DFT results

[BEEF-vdW on rescaled rev-vdW-DF2 geometries] Al in place of one Mo atom 2.4 Å below the Si-terminated hexagonal MoSi2(10-11) surface (remark: the same calculation in rev-vdW-DF2 missed its lab check on pure metals): substitution energy E_sub (Al on the Mo site, elemental solid reference states) = 2.44 eV, ΔE_seg (this site minus the equivalent site at 4.6 Å depth) = -0.50 eV
[harmonic transition-state theory on optB88-vdW//rev-vdW-DF2] the reaction SiBr3CH3* → SiBr3* + CH3* on Si-terminated NbSi2(10-12) (remark: the same calculation in rev-vdW-DF2 missed its lab check on barriers; only an estimate, as no saddle converged; further bonds break past the saddle): base-10 logarithm of the forward reaction rate constant in s⁻¹ at 200 °C = -0.9, base-10 logarithm of the forward reaction rate constant in s⁻¹ at 300 °C = 1.5, base-10 logarithm of the forward reaction rate constant in s⁻¹ at 400 °C = 3.2, log10 of the reverse rate constant in s⁻¹ at 300 °C, per site at unit coverages = -4.8, log10 of the reactive sticking probability at 300 °C = -10.9
[DFT (LDA)] Pca2_1 Hf0.5Zr0.5O2:(La,Al) with 3.12% La and 3.12% Al on the cation sublattice and 1.56% charge-compensating V_O on the O sublattice, stress-free, one quasi-random Hf15Zr15LaAlO63 cell, uniform polarization reversal through the tetragonal structure (remark: the same calculation in r2SCAN+rVV10 missed its lab check; the tetragonal structure is distorted; real films switch at far lower fields): intrinsic Ec from the steepest slope of the path (forward) = 20.1 MV/cm, intrinsic switching field from the maximum slope of the energy path, backward = 9.1 MV/cm
[LAK on r²SCAN geometries] amorphous InGaZnO_x (In/Ga/Zn molar ratio 2/1/1), O atom (bonded to 3 In and 1 Zn; 2.94 Å from the defect) at an O vacancy holding one H (charge -1; as H on metal; the missing O was bonded to 1 In, 1 Ga and 2 Zn; nearest metals In at 1.8 Å, Zn at 2.0 Å, Zn at 2.3 Å, Ga at 2.7 Å and Ga at 3.5 Å) (remark: such values missed their lab check; a learned potential made the glass; it may ionize in a larger cell; metals trap two of the electrons, and in HSE06 such forms are almost never as stable as charge +1): oxygen-17 quadrupolar coupling C_Q = -2.19 MHz
[RPBE//r²SCAN+rVV10] MgCl2 surface with (10-14) orientation, reaction Mg(Me2amd)* + Cl* + H(Me2amd)(g) → Mg(Me2amd)2* + HCl(g) (Me2amd = N,N'-dimethylacetamidinate) at a top Mg atom (originally bonded to 5 Cl), 1.56 nm² cell (remark: not checked against measurements): reaction energy of the ligand's uptake = 1.21 eV
[RPBE//rev-vdW-DF2] Ni3P [I-4] (remark: not checked against measurements): ΔfH at T = 298 K, harmonic, referenced to Ni(s) + black P = -0.427 eV per atom
[rev-vdW-DF2] reaction Ru(EtCp)(dmpd)* + H* → Ru(EtCp)* + Hdmpd* on Ru(10-11), Hdmpd: 2,4-dimethyl-1,3-pentadiene, dmpd: 2,4-dimethylpentadienyl (remark: this method puts whole depositions too far uphill): reaction energy at infinite separation of the adsorbed species = -2.82 eV
[DFT-r2SCAN] near-interface oxygen vacancy in a-HfO2/a-InGaZn4O7, 1.8 Å into the amorphous InGaZn4O7 from interface 1 (remark: one site in one model; shallow levels aren't counted; a lower structure may be missing): q for E_VBM ≤ EF ≤ E_CBM in a-InGaZn4O7 = 2 e
[DFT-r2SCAN] two-dimensional GeS monolayer with the SnS-type lattice, at +2% biaxial strain, in a form with no polar shift, on the polar form's lattice (remark: not checked against measurements): E − E_polar = 1089.89 meV per 4-atom cell
[harmonic transition-state theory on optB88-vdW//rev-vdW-DF2] Mo(C2H5)F4* → Mo(C2H4)F4* + H* on Mo(110) (remark: the same calculation in rev-vdW-DF2 missed its lab check on barriers): base-10 logarithm of the forward reaction rate constant in s⁻¹ at 200 °C = 8.0, base-10 logarithm of the forward reaction rate constant in s⁻¹ at 300 °C = 8.9, base-10 logarithm of the forward reaction rate constant in s⁻¹ at 400 °C = 9.5, log10 of the reverse rate constant in s⁻¹ at 300 °C, per site at unit coverages = 2.0
[ωB97M-V//ωB97X-D3(BJ)] the gas-phase dissociative ionization e⁻ + WI → W + I⁺ + 2 e⁻ (remark: not checked against measurements; includes a large, rough spin-orbit shift; a ground state's spin is unsure): 0 K thermochemical threshold energy = 13.19 eV
[r²SCAN ΔSCF on r²SCAN+rVV10 geometries] α-cristobalite SiO2(101) with 4.9 single silanols per nm², C atom (in C11H13Hf; bonded to 3 H and Hf) of the adsorbed product of the step O-H* + HfCp2Me2 → O-Hf(C5H5)2Me* + CH4, coverage 0.61 per nm² (remark: not checked against measurements; the product may have lower forms): core-level C 1s binding-energy shift (relative to C bonded to 3 H and Hf in gaseous HfCp2Me2) = 0.41 eV, initial-state part of the C 1s shift (relative to C bonded to 3 H and Hf in gaseous HfCp2Me2) = 1.06 eV, final-state (screening) part of the C 1s shift (relative to C bonded to 3 H and Hf in gaseous HfCp2Me2) = -0.65 eV